Calculated properties

gas-phase dissociative ionization e⁻ + BCl2(NMe3) → BCl2 + NMe3⁺ + 2 e⁻; CCSD(T)//ωB97X-D3(BJ) (remark: not checked against measurements); thermochemical threshold at 0 K 9.34 eV
Si (Fd-3m, cubic), Mg interstitial at the 90° Shockley partial dislocation, Burgers vector 1/6⟨112⟩, line along ⟨110⟩, glide plane (111), core structure: glide set, with the double-period reconstruction, one defect per 15.4 Å of line; DFT (r2SCAN); distance between magnesium and its closest atom in the bulk, charge +2 2.5 Å; Löwdin atomic charge on Mg in the bulk (q = +2) 1.61 e
Al/Ni-terminated NiAl(110) with adsorbed AlF2I; rev-vdW-DF2 (remark: a bond is so stretched that an adsorbate may be little more than its pieces); change in zero-point energy upon adsorption 0.01 eV; net QTAIM charge on the adsorbate -0.18 e; work function change upon adsorption at one adsorbate per 0.94 nm² 0.25 eV; highest harmonic wavenumber of the adsorbate 819 cm⁻¹
Si0.5Ge0.5(100) with 0.8 O atoms per nm² adsorbed onto its 2×1 phase of doubly Cl-occupied dimers (one Cl on each atom), surface unit cell of 1.23 nm²; r2SCAN+rVV10 (remark: a rebuilt layer, which a real surface needn't reach; from a provisional projection; one random arrangement of the alloy); mean ICOHP for O-Si pairs where the added O binds to 2 Si -8.13 eV; ICOBI bond index of the O–Si bonds, averaged over added O with Si coordination number 2 0.76
aqueous cleavage of the Si-O bond of SiF2-O in the ring SiF2O(SiH2O)4 (a cluster model of SiO2) by OH⁻, associative pathway, 3 additional explicit waters, etchant concentration 1 mol/L; ωB97M-V/SMD//B3LYP-D4 (remark: this method missed its lab check); E_elec(RC) rel. to isolated reactants -36.1 kJ mol⁻¹; ΔEel(separated reactants → intermediate adduct) -149.6 kJ mol⁻¹; electronic energy of TS2 (Si-O bond cleavage) relative to the separated reactants -75.5 kJ mol⁻¹; product complex (PC) electronic energy relative to infinitely separated reactants -139.6 kJ mol⁻¹
InF3(01-12), reaction In* + CO(g) → In(CO)* at a top In atom (originally bonded to 6 F), 1.17 nm² cell; ωB97M-V//r2SCAN+rVV10 (remark: not checked against measurements); reaction energy of the ligand's uptake -0.25 eV
alpha-TeO2, oxygen-site arsenic (AsO); DFT (r2SCAN); shortest As–O bond length, q = +3 1.78 Å; off-center distance of the As dopant, charge state +3 1.02 Å; shortest As–O bond length, q = +1 1.90 Å; off-center distance of the As dopant, charge state +1 0.65 Å; shortest As–Te bond length, q = -1 2.51 Å; off-center distance of the As dopant, charge state -1 0.59 Å
Zn vacancy with 2 added H near the amorphous HfO2/amorphous InGaZn4O7 interface, 2.2 Å from interface 1 on the amorphous InGaZn4O7 side; DFT (r2SCAN) (remark: one site in one model; the passivant doesn't stay bonded at the defect; the defect moves or rebonds away from this site; this method missed its lab check); O–H interatomic distance, q = +3 0.980 Å; oxygen–hydrogen harmonic stretching wavenumber, charge state +3 3491 cm⁻¹; anharmonic O-H stretch wavenumber, charge state +3 3271 cm⁻¹; harmonic O–D stretching frequency, charge state +3 2542 cm⁻¹; O-D local vibrational mode (LVM) frequency with anharmonic correction, charge state +3 2425 cm⁻¹
O-site vacancy in the amorphous phase of InGaZnO4, averaged across sites; hybrid DFT (HSE06) (remark: a learned potential made the glass; not checked against measurements; the RPA puts such levels lower in energy; some of its traps are shallow in r2SCAN, and may ionise in a larger cell); transition level ε(2+/0) measured down from the CBM -0.12 eV; (+2/0) charge transition level below the conduction band minimum, after any downhill hop in each charge state -0.24 eV; E_CBM − E(+2/0) with both charge states at the same site 0.02 eV
dissociation of adsorbed SiClCH3 into adsorbed CH3 and SiCl on the Si-terminated TaSi2(10-12) surface; RPBE//rev-vdW-DF2 (remark: a lower path, on which other bonds change too, may exist); transition-state energy relative to the adsorbed reactant 1.40 eV
reaction chd* → cyclo[CH2CHCHCHCHCH]* + H* on Ru(0001) precovered with 9.8 O per nm², 1.02 nm² cell, chd: 1,3-cyclohexadiene; harmonic transition-state theory on optB88-vdW//rev-vdW-DF2 (remark: the same calculation in rev-vdW-DF2 missed its lab check on clean surfaces' barriers; the layer rearranges into a higher form than its reference, and a lower one may exist); base-10 logarithm of the forward reaction rate constant in s⁻¹ at 200 °C 10.1; base-10 logarithm of the forward reaction rate constant in s⁻¹ at 300 °C 10.7; base-10 logarithm of the forward reaction rate constant in s⁻¹ at 400 °C 11.1
non-crystalline In–Ga–Zn oxide with [In]:[Ga]:[Zn] = 1:1:2, Zn atom (neighbours O at 1.93, 1.93 and 2.06 Å; H at 1.71 Å; nearest metal Zn at 2.97 Å; 1.71 Å from the defect) at interstitial H (charge -1; as H on metal; nearest metals Zn at 1.7 Å, In at 1.9 Å, Zn at 3.2 Å, Ga at 3.3 Å and Ga at 3.3 Å); LAK ΔSCF on r2SCAN geometries (remark: not checked against measurements; a learned potential made the glass; usually not the lowest form at this charge; without the cell's charged background, about 0.2 eV higher per unit of positive charge); Zn 2p XPS binding energy shift vs. the mean over Zn atoms in the defect-free film -0.12 eV
gas-phase dissociation MoCl5(AsH3)⁺ (in loosely held pieces) → MoCl5⁺ + AsH3; ωB97M-V//ωB97X-D3(BJ) (remark: not checked against measurements); ΔE_diss(0 K) 1.95 eV
H2S adsorbed on fluorinated wurtzite ZnO(10-10), with 11.9 F per nm², coverage 0.75 per nm², intact; r2SCAN+rVV10 (remark: the surface is metastable, as it has a lower form; a bond of the surface opens); length of the shortest adsorbate-to-surface S-Zn bond 2.36 Å; smallest H-acceptor separation among adsorbate-donated S-H···F hydrogen bonds 1.95 Å; largest change in S–H bond distance upon adsorption 0.023 Å
polar orthorhombic ZrO2 (space group 29) with cation-site Ba at 3.12% and compensating O vacancies on 1.56% of the O sublattice, (001) film with εxx = εyy = -1% in the film plane, one Zr31BaO63 SQS supercell, homogeneous reversal, former spacer layers carrying the polarization afterwards and former polar layers acting as spacers; DFT (LDA) (remark: not checked against measurements); switching barrier Eb 55.6 meV per formula unit; relative energy of the reversed state (initial state = 0, dopants not redistributed) 33.7 meV per formula unit; Ps = ΔP/2 along the c axis 54.2 μC/cm2
Ti(CH3)2Cp2 adsorbed on Si-terminated C49-TiSi2(021) (axes a < c < b); detailed balance with unit sticking on rev-vdW-DF2 (remark: this method missed its lab check on binding energies); log10 of the rate constant for desorption in s⁻¹ at 200 °C 5.5; log10 of the rate constant for desorption in s⁻¹ at 300 °C 7.7; log10 of the rate constant for desorption in s⁻¹ at 400 °C 9.2